Simulation summary

Compound & Symmetry & Case & Functional & Remark & Result \\
\hline
Os1 Sn1 Zr1 & P6̄2m, No. 189 & - & BEEF-vdW & - & volume per atom 19.7 A^3/atom \\
Er1 Ir4 Mn1 & F4̄3m, No. 216 & - & PBEsol & not the ground state & magnetic moment per atom 1.29 μ_B/atom \\
Ag3 Au2 & R3̄m, No. 166 & - & PBEsol & without LO-TO splitting & highest Γ-point phonon frequency 167 cm^-1 \\
HfSn2PtS8 & C2/m & +3% biaxial strain in the (100) plane & PET-OMAD-S (machine-learned potential) & - & volume per atom 22.7 A^3/atom \\
Ca2 Nb1 O6 Sc1 & R3̄, No. 148 & - & HSE06 & - & theoretical density 4.236 g/cm³; mean nearest-neighbour distance 2.056 Å; lattice parameter a 5.591 Å; cell parameter along the c axis 13.64 Å; average distance from the Ca site to its 3 nearest neighbors 2.317 Å \\
As2 F2 O6 Ti1 & P3̄, No. 147 & - & SevenNet-0+D3(BJ) (machine-learned potential) & - & min. optical phonon freq. at Γ (imag. as negative) 89.78 cm^-1 \\
Cr4In & I4/m & - & r²SCAN+rVV10 & doubtful: it includes the strain energy of another functional's geometry & formation enthalpy 0.47 eV/atom \\
Ni1 Si4 Zr1 & R3̄m, No. 166 & - & PBEsol & - & density of states within about 0.2 eV of the Fermi energy 0.284 states/eV per atom; Hill shear modulus 75.55 GPa; isotropic Young's modulus in the Voigt–Reuss–Hill (VRH) scheme 192.3 GPa; C11 222.4 GPa; C12 106.2 GPa; C13 80.59 GPa \\